Formula	System	Method	Remark	+3/+1 trap level above the InP valence band edge [eV]
an In vacancy near the interface of Al2O3 on In-terminated InP(001)	1.2 Å into the InP from interface 1, the upper cation-terminated (001) face of InP against Al2O3, at a site bonded to 2 O + 2 P	TASK	one site in one model; the defect moves or rebonds away from this site; includes a wider rearrangement of the stack; not converged with the cell's size; a charge may be bound only by the small cell; the same calculation in HSE06 missed its lab check	0.10